a single Mo adatom on Co(0001) under 1.5% of biaxial tension was studied in transition-state theory on r2SCAN+rVV10 with RPBE's prefactor (remark: not checked against measurements; functionals disagree on its spin), where its hop frequency per pathway in the easiest direction at 25 °C equals 1.4e+08 s⁻¹, its hop frequency per pathway in the easiest direction at 100 °C equals 1e+09 s⁻¹, its hop frequency per pathway in the easiest direction at 250 °C equals 1e+10 s⁻¹ and its hop frequency per pathway in the easiest direction at 400 °C equals 3.7e+10 s⁻¹.